Simulation summary

Within r2SCAN on HSE06 geometries, hafnium-site strontium next to hafnium-site yttrium (SrHf–YHf) in HfZrO4 (Pc) (polar orthorhombic phase, Hf and Zr in alternate (001) planes, charge 0, spin 1/2, about C1 symmetry, nucleus: Sr with 8 O at 2.34 to 2.86 Å, part of the defect, 2.45 Å from the atom with the most spin) (remark: a lower, rearranged state exists) is found to have a ⁸⁷Sr quadrupolar coupling constant C_Q of -85.9 MHz and an integrated spin magnetization in the atom's Voronoi volume of 0.000 electrons.
Vanadium (V, which isn't a vacancy) on Al's site in wurtzite AlN (P63mc) (charge +1, spin 1/2, about Cs symmetry, nucleus: Al with 4 N at 1.88 to 1.92 Å, 3.12 Å from the atom with the most spin) was studied in DFT-HSE06 (remark: sensitive to the k-mesh; rough, as it's sensitive to the k-mesh; the isotropic part lacks core polarization), where its aluminum-27 A-tensor principal value closest to zero equals 0.27 MHz, its intermediate-magnitude principal value of the ²⁷Al hyperfine tensor equals -0.46 MHz and its largest-magnitude principal value of the ²⁷Al hyperfine tensor equals 1.37 MHz.
Ir migration by the vacancy mechanism in TaSi2 (P6222) (on Ta's site, paired with a vacancy of Ta) was studied in optB86b-vdW on r2SCAN geometries (remark: not checked against measurements; an upper bound; a lower path may be missing; activation energies built on it missed their lab check), where its migration barrier in all three dimensions equals 5.66 eV and its highest saddle-point energy for solute jumps, relative to the most stable solute–vacancy pair equals 4.08 eV.
H2O* + O* → 2 OH* on the Al/Ru-terminated RuAl(110) surface was studied in harmonic transition-state theory on r2SCAN+rVV10//rev-vdW-DF2 (remark: the same calculation in rev-vdW-DF2 missed its lab check on barriers; the slab's lower magnetic state isn't used), where its 200 °C forward rate constant per site at unit coverages, log10(k/s⁻¹) equals 9.5, its 300 °C forward rate constant per site at unit coverages, log10(k/s⁻¹) equals 9.9, its 400 °C forward rate constant per site at unit coverages, log10(k/s⁻¹) equals 10.1 and its log10 of the reverse rate coefficient in s⁻¹ per surface site at 300 °C, for unit coverages of the reacting species equals 8.4.
The band of the symmetric Ru-C stretch of CH3 bonded to three Ru (one mode per cell) at the reacting site before the step Me* + H* → CH4 (earlier: CH4 dissociates at a bond to H) on bare Ru(0001) (1.0 nm² cell) was studied in DFT-PBEsol (remark: not checked against measurements), where its per-cell infrared absorption intensity for light polarized normal to the surface equals 0.0 km/mol.
interstitial H in the near-interface region of the HfO2/In-terminated InP(001) system (0.5 Å into the amorphous HfO2 from interface 2, the lower cation-terminated (001) face of InP against HfO2, bonded to 1 H at charge +1, bonded to 1 Hf + 1 In at charge -1) was studied in DFT-HSE06 (remark: one site in one model; one charge is only metastable; the defect moves or rebonds away from this site; a charge may be bound only by the small cell; this method missed its lab check), where its (0/-1) charge transition level above the VBM of amorphous HfO2 equals 3.22 eV and its E_CBM(a-HfO2) − ε(0/-1) equals 2.33 eV.
Within HSE06-D3(BJ)//r2SCAN+rVV10, the reaction Pd(OCH3)* + Cl* → Pd vacancy + PdCl(OCH3)(g) at a top Pd atom (originally bonded to 4 Cl) on alpha-PdCl2(110) (1.55 nm² supercell) (remark: not checked against measurements) is found to have an energy change on desorption of the etch product of 5.38 eV.
Hafnium diffusing by the vacancy mechanism in hexagonal TiB2 (P6/mmm) (occupying the Ti lattice site, associated with a missing Ti atom) was studied in RPBE on r2SCAN geometries (remark: the same calculation in r2SCAN missed its lab check; may not be converged with the cell's size), where its Q at fixed vacancy concentration equals 6.30 eV.
Within DD-PBE0 on HSE06 geometries, hafnium-site titanium next to an interstitial lithium atom (Ti_Hf–Li_i) in m-HfO2 (charge -1, spin 1, about C1 symmetry, nucleus: Ti with 7 O at 2.09 to 2.38 Å and 1 Li at 2.31 Å, part of the defect and with the most spin) (remark: transition-metal guests' couplings missed their lab check; much of the isotropic part may be the PAW potential's error; the orbital term is left out, and may be large) is found to have a ⁴⁷Ti isotropic hyperfine coupling constant of 38.0 MHz.
The band of the symmetric Rh-N stretch of NH2 bonded to two Rh (2 modes per cell) at the reacting site after the step N2H4 → NH2* + NH2* (N2H4 dissociates at its N-N bond) on adsorbate-free Rh(111) (1.0 nm² surface cell) was studied in r2SCAN+rVV10 (remark: the product may have lower forms), where its bond length averaged over the stretching bonds equals 2.059 Å and its Cartesian IFC between the bonded atoms in the bond direction equals 7.7 eV/Å².
Within r2SCAN+rVV10, a ferroelectric o-phase (Pca21) Hf0.5Zr0.5O2 (001) layer between two grounded Ti-terminated TiN (111) contacts (8 cation planes thick, ordered alloy, rock-salt TiN strained to fit the film, abrupt single-domain model, polarization counted from cubic fluorite, with Ta in place of the metal of the electrode's first plane at its top interface, polarized toward the top interface, planes counted from the interface that the polarization points away from) (remark: not checked against measurements) is found to have an out-of-plane polar displacement of cations relative to anions in cation layer 2 of 0.29 Å, an out-of-plane polar displacement of cations relative to anions in cation layer 3 of 0.30 Å, an out-of-plane polar displacement of cations relative to anions in cation layer 4 of 0.30 Å, an out-of-plane polar displacement of cations relative to anions in cation layer 5 of 0.31 Å, an out-of-plane polar displacement of cations relative to anions in cation layer 6 of 0.31 Å and an out-of-plane polar displacement of cations relative to anions in cation layer 7 of 0.31 Å.
Within rev-vdW-DF2, the bond-breaking step MoO2F2* → MoO2F* + F* on aluminum-precovered molybdenum (110), 14.3 Al nm⁻² (supercell area of 1.12 nm²) is found to have a Mo-F bond length in the transition state (breaking bond) of 2.39 Å, a TS imaginary mode frequency with a frozen slab (absolute value) of 92 cm⁻¹, a Bader charge on the adsorbate in the transition state (net) of -3.77 e and a ZPE difference between transition state and initial state of -0.01 eV.
Within DFT-r2SCAN, Si diffusion along the Σ3 (110) twist grain boundary in bcc W (remark: this method missed its lab check) is found to have a diffusion barrier of the Si_WV_W pair along [1-12] of 1.97 eV and a diffusion barrier of the Si_WV_W pair along [1-1-1] of 1.91 eV.
Within ωB97M-V//r2SCAN+rVV10, the ligand transfer Cl* + Hacac → acac* + HCl, which hands acac to a top Ga atom (originally bonded to 3 N and 2 Cl) on GaN(0001) with three Cl for every four top Ga atoms (1.05 nm² supercell) (remark: r2SCAN+rVV10 missed its lab check on barriers; a higher saddle may lie on the way; other bonds change too; the polar slab has an unscreened field) is found to have an energy barrier from the adsorbed state of 0.70 eV, a transition state energy with respect to the separated reactants of 0.20 eV and a reverse reaction barrier with the products still adsorbed of 0.19 eV.
An O atom (bonded to 3 In; 3.80 Å from the defect) at two interstitial H from a split H2 (charge 0; as one H on metal and a hydroxyl; the metals nearest to either H are In at 1.7 Å, Ga at 2.5 Å, In at 2.7 Å, In at 2.8 Å and In at 3.0 Å) in amorphous oxide of In and Ga in the atomic ratio 2:1 was studied in DFT-r2SCAN (remark: such values missed their lab check; a learned potential made the glass), where its oxygen-17 quadrupolar coupling C_Q equals 2.74 MHz and its EFG asymmetry parameter η equals 0.64.
Within DFT-r2SCAN, P trapped at a vacancy of Co in CoAl (Pm-3m) (P next to 8 Al and 6 Co, including the vacancy's formation, P taken from PH3 with release of H2, removed Co referred to the pure element) (remark: not checked against measurements; run without spin, though r2SCAN would give the crystal moments) is found to have an E_sol (no ZPE) of 2.73 eV and a dissolution energy including zero-point vibrational energy of 2.53 eV.
Within dielectric-dependent r2SCAN hybrid on r2SCAN geometries, Si-site C at the C core of the basal 90° Shockley partial dislocation in hexagonal SiC (P63mc) (4H polytype, Burgers vector 1/3⟨1-100⟩, line along ⟨11-20⟩, glide plane (0001), core structure: glide set, with the single-period reconstruction, one defect per 12.3 Å of line) (remark: the same calculation in r2SCAN missed its lab check in Si) is found to have a segregation energy to the dislocation for charge state 0, sign chosen so that positive means attraction of 1.05 eV.
A surface Al atom (bonded to 4 O and F, and to O of the adsorbate; 1.8 Å below the adsorbate-free surface's top heavy atom) beside intact adsorbed RuO4 on amorphous Al2O3 with 7.2 F atoms/nm² (adsorption density 0.90 nm⁻²) was studied in HSE06 ΔSCF on r2SCAN+rVV10 geometries (remark: its lab check passed, but had no case like this; one small patch, and a learned potential made the glass; the surface is metastable, as it has a lower form), where its binding energy offset of the aluminum 2p3/2 photoemission peak from the substrate's own peak equals 0.65 eV.
A Ga atom (bonded to 5 O; 2.90 Å from the defect) at interstitial H (charge -1; as a hydroxyl; nearest metals Ga at 2.4 Å, Ga at 2.5 Å, Ga at 2.7 Å, Ga at 2.9 Å and Ga at 3.2 Å) in amorphous Ga2O3 was studied in DFT-r2SCAN (remark: not checked against measurements; a learned potential made the glass; metals trap two of the electrons; includes a lasting rearrangement of the glass; without the cell's charged background, about 0.2 eV higher per unit of positive charge; with the core hole its sign may differ), where its Ga 1s binding energy shift in the initial-state approximation, relative to the Ga mean in the pristine film equals 0.06 eV and its initial-state ΔBE(Ga 1s) vs. the same atom without the defect equals -0.01 eV.
Within r2SCAN on HSE06 geometries, Co on Y's site in cubic Y2O3 (Ia-3) (charge +2, spin 3, on the Y site with 6 O at a mean 2.28 Å, about C1 symmetry, nucleus: Co with 4 O at 1.83 to 1.85 Å, part of the defect and with the most spin) (remark: transition-metal guests' couplings missed their lab check; a lower, rearranged state exists; the orbital term is left out, and may be large; in a test radical the isotropic part was over 25% off the all-electron value) is found to have an isotropic hyperfine coupling constant of ⁵⁹Co of -112 MHz and an axial hyperfine interaction constant b for Co-59 (A∥ = a + 2b) of 0.69 MHz.
Antimony-site silicon (SiSb) in monoclinic BiSbTe3 (P2/m) (chemically ordered alloy) was studied in DFT-HSE06 (remark: this method missed its lab check), where its most positive thermodynamically stable charge state equals 1 e and its lowest value of q among the stable charge states equals -1 e.
Within ωB97X-D3(BJ), the gas-phase ligand exchange MoOCl3 + Al(N(CH3)2)3 → MoO(N(CH3)2)Cl2 + Al(N(CH3)2)2Cl is found to have a ΔS_r(T = 298 K, P = 1 bar) of 7.6 J/(mol K) and a vibrational zero-point term in Δ_rH of 2.4 kJ/mol.
A Hf atom (bonded to 5 O at 1.93 to 2.36 Å; 4.0 Å from the defect's centre; 0.7 Å into the amorphous HfO2 from the interface) at an O vacancy with added H (charge +3; 0.9 Å into the amorphous HfO2 from the interface) in a stack of HfO2 on SiO2 (both amorphous) was studied in DFT-HSE06 (remark: one small model of the interface; includes a wider rearrangement of the stack; atoms move off their sites; the passivant doesn't stay bonded at the defect), where its IAO atomic charge of hafnium in the electronic ground state equals 1.67 e.
interstitial H near the interface of Si2N2O on Si(001) (4.5 Å into the amorphous Si2N2O from interface 2, bonded to 1 N at charge +1, bonded to 1 N at charge -1) was studied in TASK (remark: one site in one model; its rebonding leaves an atom further out short of a bond; the H stays a proton, with its electrons on the stack's own atoms; its depth differs with its charge; the same calculation in HSE06 missed its lab check), where its effective correlation energy U_eff at charge state 0 equals -4.90 eV.
Within DFT-HSE06, nitrogen-site carbon next to boron-site magnesium (CN–MgB) in c-BN (charge +1, spin 1/2, about C1 symmetry, nucleus: B with 4 N at 1.52 to 1.58 Å, 1.52 Å from the atom with the most spin) (remark: probably depends on the cell's size; in a test radical the isotropic part was over 25% off the all-electron value) is found to have an isotropic hyperfine parameter a for ¹¹B of -15.9 MHz and a ¹¹B anisotropic hyperfine constant b (A∥ = a + 2b) of 1.31 MHz.
Within DFT-HSE06, polar orthorhombic (Pca21) HfO2 with N on 1.56% of the anion sites and H on 1.56% of the anion sites (stress-free, Hf32O62NH cell) is found to have an average clamped static dielectric constant of 20.7, a low-frequency dielectric constant along [100], the long axis, at constant strain of 18.6, an ε_22^S (static) of 21.9 and a polar-axis (c) static dielectric constant, strain-clamped of 21.7.
Within harmonic transition-state theory on optB88-vdW//rev-vdW-DF2, the reaction Ir(Me-amd)(CO)2* → Ir(Me-amd)(CO)* + CO* on Ir(111) precovered with 7.4 Si per nm² (1.61 nm² cell, Me-amd: N,N'-dimethylacetamidinate) (remark: the same calculation in rev-vdW-DF2 missed its lab check on clean surfaces' barriers; the surface itself rearranges; the barrier may be far too high, as the path may not begin at the reactant's lowest pose; may be too fast, as any rise to the separated fragments isn't counted) is found to have a 200 °C forward rate constant, log10(k/s⁻¹) of -6.0, a 300 °C forward rate constant, log10(k/s⁻¹) of -2.5 and a 400 °C forward rate constant, log10(k/s⁻¹) of -0.1.
A Si atom (bonded to 4 O at 1.59 to 1.77 Å; 3.9 Å from the defect's centre; 3.0 Å into the amorphous SiO2 from the interface) at an O vacancy (charge +2; 4.6 Å into the amorphous SiO2 from the interface) in a stack of heterostructure of SiO2 on 4H-SiC with (1-100) substrate orientation was studied in HSE06 ΔSCF (remark: atoms' shifts narrowly missed their lab check; one small model of the interface; atoms move off their sites; the frozen core made Si's shifts 12% too large in test molecules; not converged with the cell's size), where its ΔE_B(Si 2p) relative to the same atom in the defect-free system equals 1.09 eV.
Within r2SCAN-D4/SMD//B3LYP-D4, the aqueous cleavage of the Si-O bond of Si(OH)2-O in the ring Si(OH)2O(SiH2O)4 (a cluster model of SiO2) by HF with H3PO4 (associative mechanism, 3 additional explicit waters, preformed etchant complex at 1 mol/L) (remark: this method missed its lab check; the change with temperature is unreliable) is found to have a log10 of the Eyring rate constant per bond (s⁻¹) at 80 °C and 1 M preassociated etchant of 5.7 and a log10 of the Eyring rate constant per bond (s⁻¹) at 160 °C and 1 M preassociated etchant of 5.0.
A Ga atom (bonded to 5 O; to 4 O without the defect; 3.34 Å from the defect) at an O vacancy (charge +2; the missing O was bonded to 3 Ga; nearest metals Ga at 1.8 Å, Ga at 2.0 Å, Ga at 2.3 Å, Ga at 2.5 Å and Ga at 3.2 Å) in amorphous oxide of In and Ga in the atomic ratio 1:5 was studied in DFT-r2SCAN (remark: not checked against measurements; a learned potential made the glass; includes a lasting rearrangement of the glass; without the cell's charged background, about 0.2 eV higher per unit of positive charge; with the core hole its sign may differ), where its Ga 1s binding energy shift in the initial-state approximation, relative to the Ga mean in the pristine film equals -0.17 eV and its initial-state ΔBE(Ga 1s) vs. the same atom without the defect equals 0.06 eV.
Gallium-site niobium (NbGa) in cubic GaP was studied in DFT-HSE06, where its most positive thermodynamically stable charge state equals 1 e and its lowest value of q among the stable charge states equals -1 e.
Within RPBE, Mg substituting for Ni at the (011) twin boundary in MnP-type NiSi (one solute atom per 0.66 nm²) (remark: not checked against measurements) is found to have an energy change on moving the solute from a substitutional site in bulk NiSi to the most stable segregation site of -0.72 eV.